First-principles data

Formula, Space group, Theory, Remark, Result, observed
monoclinic Sr₂K₃TlO₄, Cm, r2SCAN+D3(BJ), -, ε∞ (isotropic average) 3.884; orientationally averaged refractive index in the long-wavelength limit 1.971, -
rhombohedral CsRbK₂ZnSb₂, R3m, PBEsol, doubtful, ε∞ (isotropic average) 5.270; orientationally averaged refractive index in the long-wavelength limit 2.296, -
monoclinic Ta₂O₅, C2/m, r²SCAN, doubtful: a label or description may not fit the structure that was computed, ε∞ (isotropic average) 3.537, Ta2O5 (phase not stated): electronic permittivity = 4.84 (from refractive index squared)
monoclinic Na₂LiAg₂AuC₆, C2, r²SCAN, -, ε∞ (isotropic average) 3.794; orientationally averaged refractive index in the long-wavelength limit 1.948, -